Simulation summary

- 4H-silicon carbide, Zr substitutional on C, 4H polytype, C k site, charge state +1, 1 unpaired electron, Zr relaxed off-site, free-carrier scattering neglected, defect concentration 1×10²⁰ cm⁻³: PBEsol (partly with r²SCAN force constants) + T-matrix and Boltzmann transport (remark: the same calculation in r2SCAN missed its lab check on dopants that give free carriers; the defect's scattering is probably a little low; leaves out scattering by the defect's spin or reorientation; from a small supercell, whose images affect the defect strongly) average inverse relaxation time for phonon-defect scattering at 2 THz (force-constant change ΔK only) 0.44 ns⁻¹, average inverse relaxation time for phonon-defect scattering at 3 THz (force-constant change ΔK only) 2.4 ns⁻¹, average inverse relaxation time for phonon-defect scattering at 4 THz (force-constant change ΔK only) 8.8 ns⁻¹, average inverse relaxation time for phonon-defect scattering at 6 THz (force-constant change ΔK only) 160 ns⁻¹, average inverse relaxation time for phonon-defect scattering at 8 THz (force-constant change ΔK only) 220 ns⁻¹, average inverse relaxation time for phonon-defect scattering at 12 THz (force-constant change ΔK only) 230 ns⁻¹